[rev-vdW-DF2] OH-terminated α-quartz SiO2(0001) with 9.7 geminal OH groups per nm², ordered monolayer of the aminosilane C8H21NSi (O-H* + R-SiMe2(NMe2) → O-SiMe2R* + HNMe2, R = butyl), molecules packed at 2.44 per nm², 2 to a cell: number of gauche bonds in the tails = 0 per cell, mean number of bonds to the surface = 1 per molecule, mean bond length from the molecule's Si to the surface's O = 1.70 Å
[rev-vdW-DF2] adsorbate-free Cu(111) surface, ordered monolayer of the thiol C11H24OS (R-SH → RS* + ½ H2, R = 11-hydroxyundecyl), molecules packed at 5.21 per nm², 2 to a cell (remark: without the metal adatoms that real thiolates bind): number of gauche bonds in the tails = 0 per cell, mean number of bonds to the surface = 3 per molecule, mean bond length from the molecule's S to the surface's Cu = 2.40 Å
[rev-vdW-DF2] (111) face of Si with one Si–H bond per top-layer atom, ordered monolayer of the alkene C12H7F17 (Si-H* + R-CH=CH2 → Si-CH2CH2R*, R = 1H,1H,2H,2H-perfluorodecyl), molecules packed at 3.13 per nm², 2 to a cell: number of gauche bonds in the tails = 0 per cell, mean number of bonds to the surface = 1 per molecule, mean bond length from the molecule's C to the surface's Si = 1.92 Å
[rev-vdW-DF2] bare (111) surface of Cu2O, ordered monolayer of the thiol C11H24OS (R-SH → RS* + H*, R = 11-hydroxyundecyl, H* on a surface anion), molecules packed at 4.84 per nm², 3 to a cell (remark: a non-stoichiometric surface may be more stable; the molecules pull a cation off the surface, and may etch it): number of gauche bonds in the tails = 0 per cell, mean number of bonds to the surface = 2 per molecule, mean bond length from the molecule's S to the surface's Cu = 2.17 Å
[rev-vdW-DF2] bare Co(0001), ordered monolayer of the amine C4H11N (R-NH2 → RNH2*, R = butyl), 3.81 molecules per nm², 1 per cell: number of gauche bonds in the tails = 0 per cell, mean number of bonds to the surface = 1 per molecule, bond length from the molecule's N to the surface's Co = 2.12 Å
[rev-vdW-DF2] bare α-Al2O3(0001), ordered monolayer of the phosphonic acid C11H23O3P (R-PO(OH)2 → RPO3H* + H*, R = undec-10-enyl, H* on a surface anion), 3.41 molecules per nm², 2 per cell (remark: protons moved, so the layer isn't quite the equation's product; includes a rearrangement of the surface): number of gauche bonds in the tails = 0 per cell, mean number of bonds to the surface = 2 per molecule, mean bond length from the molecule's O to the surface's Al = 1.79 Å
[rev-vdW-DF2] adsorbate-free W(110) surface, ordered monolayer of the amine C10H6F17N (R-NH2 → RNH2*, R = 1H,1H,2H,2H-perfluorodecyl), molecules packed at 3.54 per nm², 1 to a cell: number of gauche bonds in the tails = 0 per cell, mean number of bonds to the surface = 1 per molecule, bond length from the molecule's N to the surface's W = 2.30 Å
[rev-vdW-DF2] bare Mo(110), ordered monolayer of the thiol C4H10S (R-SH → RS* + ½ H2, R = butyl), 4.09 molecules per nm², 2 per cell: number of gauche bonds in the tails = 0 per cell, mean number of bonds to the surface = 3.5 per molecule, mean bond length from the molecule's S to the surface's Mo = 2.52 Å
[rev-vdW-DF2] bare Ru(0001), ordered monolayer of the sulfonic acid C4H10O3S (R-SO3H → RSO3* + ½ H2, R = butyl), 4.54 molecules per nm², 2 per cell: number of gauche bonds in the tails = 0 per cell, mean number of bonds to the surface = 3 per molecule, mean bond length from the molecule's O to the surface's Ru = 2.21 Å
[rev-vdW-DF2] bare m-HfO2(001) surface, ordered monolayer of the phosphonic acid C4H11O3P (R-PO(OH)2 → RPO3H* + H*, R = butyl, H* on a surface anion), molecules packed at 2.53 per nm², 2 to a cell (remark: protons moved, so the layer isn't quite the equation's product; includes a rearrangement of the surface): number of gauche bonds in the tails = 0 per cell, mean number of bonds to the surface = 4 per molecule, mean bond length from the molecule's O to the surface's Hf = 2.25 Å
[rev-vdW-DF2] adsorbate-free Au(111) surface, ordered monolayer of the thiol C18H38S (R-SH → RS* + ½ H2, R = octadecyl), molecules packed at 3.92 per nm², 2 to a cell (remark: without the metal adatoms that real thiolates bind; without the herringbone reconstruction): number of gauche bonds in the tails = 0 per cell, mean number of bonds to the surface = 2 per molecule, mean bond length from the molecule's S to the surface's Au = 2.47 Å
[rev-vdW-DF2] TiO2 (anatase, (101) surface, no adsorbates), ordered monolayer of the phosphonic acid C12H27O3P (R-PO(OH)2 → RPO3H* + H*, R = dodecyl, H* on a surface anion), molecules packed at 2.58 per nm², 1 to a cell: number of gauche bonds in the tails = 0 per cell, mean number of bonds to the surface = 2 per molecule, mean bond length from the molecule's O to the surface's Ti = 2.01 Å
[rev-vdW-DF2] bare m-WO3(001) surface, ordered monolayer of the phosphonic acid C8H19O3P (R-PO(OH)2 → RPO3H* + H*, R = octyl, H* on a surface anion), molecules packed at 1.84 per nm², 1 to a cell (remark: protons moved, so the layer isn't quite the equation's product): number of gauche bonds in the tails = 0 per cell, mean number of bonds to the surface = 1 per molecule, bond length from the molecule's O to the surface's W = 2.13 Å
[rev-vdW-DF2] adsorbate-free Ag(111) surface, ordered monolayer of the phosphonic acid C18H39O3P (R-PO(OH)2 → RPO3H* + ½ H2, R = octadecyl), molecules packed at 4.63 per nm², 1 to a cell: number of gauche bonds in the tails = 0 per cell, mean number of bonds to the surface = 2 per molecule, mean bond length from the molecule's O to the surface's Ag = 2.25 Å